DFT results

formula & symmetry & system & method & volume [Å³ per atom] \\
\hline
Zr2HfTiO8 & P1 & +0.5% biaxial strain in the (100) plane & LDA & 10.9 \\